First-principles data

Crystal & Space group & Theory & Shear modulus [GPa] & Young's modulus [GPa] & Poisson ratio & Density [g/cm³] & Hydrostatic bulk modulus [GPa] & Universal anisotropy index \\
\hline
MgAu2In & Fm-3m & DFT-r2SCAN & 17.7 & 50.1 & 0.42 & 11.9 & 98.3 & 8.9 \\